DFT results

Within transition-state theory on HSE06-D3(BJ)//r²SCAN+rVV10, MoO2Cl2 adsorbed on a full inhibitor layer of (dimethylamino)trimethylsilane (bound by SiMe3(NMe2) + F* → C2H6N* + SiC3H9F; 2.5 per nm²) on amorphous HfO2 with 6.7 F per nm² (1.19 nm² cell, gas at 10 Pa) (remark: not checked against measurements; one patch of a glass that a learned potential made; the slab has a lower form; with estimated vibrations) is found to have a log10 of the equilibrium fractional coverage by the intact molecule at 400 °C, ignoring reactions of -4.1.

The reaction O-H* + Ru(tmm)(CO)3 → O-Ru(CO)3(tmm·H)* (Ru(tmm)(CO)3 = tricarbonyl(trimethylenemethane)ruthenium) at a full inhibitor layer of (dimethylamino)dimethyl(octyl)silane (bound by SiMe2(nOct)(NMe2) + H* → SiC10H23* + C2H7N; 2.8 per nm²) on amorphous SiO₂ with 4.1 OH/nm² (1.45 nm² supercell, gas pressure 10 Pa) was studied in transition-state theory on HSE06-D3(BJ)//r²SCAN+rVV10 (remark: not checked against measurements; from a constrained structure, not a true saddle; one patch of a glass that a learned potential made; the slab has a lower form; with estimated vibrations), where its activation energy of the reaction from the adsorbed state, from the local Arrhenius slope at 250 °C equals 4.38 eV, its log10 k_fwd (k_fwd in s⁻¹, adsorbed reactant) at 250 °C equals -30.2 and its log10 of the fraction of impinging molecules that react at 250 °C equals -41.7.

The reaction Ru(EtCp)(NC4H4) → C11H12NRu* + H* (by C-H scission, on the surface's metal atoms; Ru(EtCp)(NC4H4) = (ethylcyclopentadienyl)(pyrrolyl)ruthenium) at a full inhibitor layer of acetylacetone (enol) (bound by Hacac → C5H7O2* + ½ H2; 3.4 per nm²) on pristine (100) surface of TiN (slab cell with a surface area of 1.78 nm²) was studied in r²SCAN+rVV10 (remark: not checked against measurements; from a constrained structure, not a true saddle), where its energy of the transition state with respect to the separated reactants equals 4.21 eV and its transition-state destabilization by the inhibitor (positive if raised), inhibited minus uninhibited surface at their respective best sites equals 4.73 eV.

The reaction MoO2Cl2 → MoO2Cl* + Cl* at a full inhibitor layer of (dimethylamino)trimethylsilane (bound by SiMe3(NMe2) → SiC3H9* + C2H6N*; 1.2 per nm²) on (110)-oriented W with a (2×1) superstructure of O in threefold hollows (one O per two surface W atoms) (slab cell with a surface area of 1.70 nm²) was studied in r²SCAN+rVV10 (remark: not checked against measurements), where its ΔE, separated reactants → adsorbed products equals -2.56 eV.

Within r²SCAN+rVV10, the reaction AlH3(NMe3) → AlH3* + NMe3* (AlH3(NMe3) = trihydrido(trimethylamine)aluminium) at a full inhibitor layer of butanethiol (bound by BuSH → C4H9S* + ½ H2; 6.1 per nm²), less one molecule per cell, on Cu(111) (clean surface) (slab cell with a surface area of 1.48 nm²) is found to have a reacting Al···N separation at the transition state of 3.11 Å, a reacting Al···Cu separation at the transition state of 2.57 Å and a reacting N···Cu separation at the transition state of 5.05 Å.

Within transition-state theory on optB88-vdW//r²SCAN+rVV10, HfCl4 adsorbed on a full inhibitor layer of imidazole (bound by imidazole → C3H3N2* + ½ H2; 4.4 per nm²) on Ru(0001) (clean surface) (slab cell with a surface area of 1.57 nm²) (remark: not checked against measurements; with estimated vibrations) is found to have an activation energy for molecular desorption from the Arrhenius equation at 250 °C of 1.51 eV, a log10 of the rate constant for non-dissociative desorption in s⁻¹ at 150 °C of -1.1, a log10 of the rate constant for non-dissociative desorption in s⁻¹ at 250 °C of 2.4 and a log10 of the rate constant for non-dissociative desorption in s⁻¹ at 350 °C of 4.7.